DFT results

Be5MgS2Te4 (space group P3m1), uniaxial [0001] strain of -1.5%
functional: PBEsol+D3(BJ)
calculated lowest direct bandgap: 0.951 eV

LaYSnSe (space group R3m)
functional: LAK
remark: doubtful: it includes the strain energy of another functional's geometry
formation energy per atom: -1.4 eV atom⁻¹

L10 MnPd (space group P4/mmm), uniaxial [001] strain of +2%
functional: LDA
total magnetic moment per atom: 0.0 μ_B/atom

Mo3Nb4Ru2 (space group P-3m1)
functional: PBEsol
intrinsic resistivity at 300 K: 27 μΩ·cm

SrAl4O7 (space group C2/c), -1% biaxial strain in the (001) plane
functional: r2SCAN
longest Sr–neighbour distance in the first coordination sphere: 2.821 Å
ε⊥ (normal to the (001) plane): 0.637 %

VRh (space group Pm-3m)
functional: PBEsol
mass density: 9.424 g/cm3
mean NN distance: 2.602 Å
lattice parameter a: 3.004 Å
mean Rh-site bond distance (CN = 8): 2.602 Å

Ga2LiNaTe4 (space group I-4)
functional: PBEsol
elastic constant C13: 23.56 GPa
elastic constant C33: 26.08 GPa
elastic constant C44: 12.82 GPa
VRH Poisson's ratio: 0.364
polycrystalline longitudinal sound velocity: 2.872 km s⁻¹
S-wave velocity of the polycrystalline material: 1.328 km s⁻¹

ordered Mg0.8Cd0.2O (space group I4/m)
functional: HSE06
calculated Eg: 4.0 eV

lithium niobate-type magnesium metatitanate
functional: TASK
calculated lowest direct bandgap: 4.531 eV
lab value: MgTiO3 (R-3): band gap 3.7 eV (298 K)

Cd4PbS4Se (space group R3m)
functional: HSE06
calculated lowest direct bandgap: 1.866 eV

GeH3Cl (germyl chloride) (space group Cmc2_1), pressure: 4.5 GPa
functional: HSE06+D3
longest H–neighbour distance in the first coordination sphere: 1.504 Å
relative volume change: -25.40 %

N3Y2Zr (space group P-3m1), pressure: 8 GPa
functional: HSE06
calculated Eg: 0.0 eV

ordered Si0.5Ge0.375Sn0.125 (space group P3m1)
functional: TM
V/N: 22 Å³/atom

B4P3Sb (space group P3m1)
functional: PBEsol+D3(BJ)
V/N: 13 Å³/atom

FePdPt2 (space group P4/mmm), uniaxial [110] strain of +0.75%
functional: PET-OMat-S (machine-learned potential)
lowest Γ-point phonon frequency excluding acoustic modes (imaginary reported as negative): 101.7 cm-1

AlGaNi4Sn2 (space group Pmmm)
functional: r2SCAN
V/N: 14 Å³/atom